Computed values

gas-phase dissociative electron attachment e⁻ + Co(MeCp)(C4H6) → Co(C4H6)⁻ + MeCp, ligand: butadiene | ωB97M-V//ωB97X-D3(BJ) (remark: not checked against measurements; the double hybrid and the other functionals disagree; a ground state's spin is unsure; spin-contaminated) | minimum energy thermochemically required for the reaction at 0 K: 3.27 eV
breaking of the Sn-O bond in a cluster model of SnO, Sn(OH)-OSnOH, on reaction with HCl in the aqueous phase, microsolvated by 3 additional H2O, c(preassociated etchant) = 1 mol/L, entering ligand first adds to the metal center | r2SCAN-D4/SMD//B3LYP-D4 (remark: this method missed its lab check; rough, as its top isn't a saddle; the metal has fewer neighbors than in many solids, so may react far more easily than its film; the metal may hold too few waters; ωB97M-V's barriers on metals are below measured ones; forms with a further bridge, which can be much lower, were left out) | ΔG‡(25 °C, largest rise from reactants or any earlier minimum): 21.9 kJ/mol | log10 of the Eyring rate constant per bond (s⁻¹) at 25 °C and 1 M preassociated etchant: 9.0
Ta2N (space group P-3m1, #164), self-supporting film (orientation (10-10), thickness 0.71 nm), 8 atomic layers, symmetric Ta termination, as-cut d12 = 0.89 Å to the subsurface Ta layer, T = 300 K, I ∥ [0001] | PBEsol on rescaled r2SCAN geometries (remark: not checked against measurements; functionals differ widely on its moments) | width-normalized ballistic conductance: 6.95 G₀/nm | Sharvin conductance per unit cross section GSh/A: 0.761 ×10¹⁵ S/m² | Sharvin conductance per unit area relative to the bulk value: 0.836 | conductivity relative to bulk at the same constant relaxation time: 0.392
zinc-blende AlP, magnesium interstitial (Mg_i), [defect] = 1×10²⁰ cm⁻³, q = +2, ignoring scattering from mobile carriers | PBEsol (partly with r2SCAN force constants) + T-matrix and Boltzmann transport (remark: the same calculation in r2SCAN missed its lab check on dopants that give free carriers; the defect's scattering is probably a little low) | lattice thermal conductivity at room temperature with defect scattering from force-constant changes only (defect mass neglected): 57.9 W/(m·K)
Pt (space group Fm-3m, #225), P_i migration, p(PH3) = p(H2) = 1 bar, assuming a dilute solution and no compound formation | r2SCAN+rVV10 + harmonic transition-state theory on rescaled r2SCAN geometries and vibrations (remark: not checked against measurements; run without spin, though r2SCAN would give the crystal moments; the small cell strains the saddle, raising its energy; beyond the dilute limit, so only a formal value) | log10 permeability in atoms/(m·s) at 800 °C: 15.9
A-type La2O3, chromium incorporated on the lanthanum sublattice (CrLa), total magnetic moment 2 μB for q = +1 and 3 μB for q = 0 | HISS (remark: such barriers missed their lab check, and real ones can be far lower) | Marcus barrier for electron capture in charge state +1: 0.17 eV
interstitial H in amorphous In-Hf-Zn-O with an In:Hf:Zn atomic ratio of 3:1:2, model 3 (145 atoms/cell) | r2SCAN + transition-state theory (remark: a learned potential made the glass; not checked against measurements) | hydrogen/deuterium diffusion coefficient ratio, DH/DD, at 100 °C: 1.4 | hydrogen/deuterium diffusion coefficient ratio, DH/DD, at 200 °C: 1.4 | hydrogen/deuterium diffusion coefficient ratio, DH/DD, at 300 °C: 1.5 | hydrogen/deuterium diffusion coefficient ratio, DH/DD, at 400 °C: 1.5
slab model of the monoclinic ZrO2 (001) surface (P21/c, free-standing, 6 cation layers), (2×1) slab cell, clean, 2 La-for-Zr substitution and 1 V_O per 54 Å² surface unit cell, dopants in the surface cation plane | LDA on r2SCAN+rVV10 geometries (remark: not checked against measurements; includes a lasting rearrangement of the host) | energy of solution of lanthanum from hexagonal La2O3, forming monoclinic ZrO2: -0.797 eV per La | doping-induced change in the vacuum level difference (dopant-side surface minus opposite surface): -2.00 eV